Calculations on a Ga atom (bonded to 4 O; 3.50 Å from the defect) at an O vacancy holding one H (charge -1; as H on metal; the missing O was bonded to 1 In, 2 Ga and 1 Zn; nearest metals Ga at 1.8 Å, Ga at 2.1 Å, In at 2.3 Å, Zn at 2.4 Å and In at 3.7 Å) in amorphous-phase InGaZnO4 with r²SCAN (remark: such values missed their lab check; a learned potential made the glass; metals trap two of the electrons, and in HSE06 such forms are almost never as stable as charge +1; the sign means little, as η is near 1) yield a quadrupole coupling C_Q of ⁷¹Ga of 13.0 MHz and a field-gradient asymmetry η of 0.97.